Compound, Case, Functional, Remark, Energy of the transition state with respect to a lone neutral passivated site and a free HF molecule [eV], Product-state energy referenced to the isolated neutral passivated defect and gaseous HF [eV], E(separated products) − E(separated reactants) [eV]
Si dangling bond back-bonded to three O atoms near the SiO2/Si(110) interface, "4.3 Å into the amorphous SiO2 from interface 2, total charge 0, reaction: Si-H + HF → Si-F + H2", r2SCAN, one path at one site in one model; not checked against measurements, 1.25, -1.34, -1.45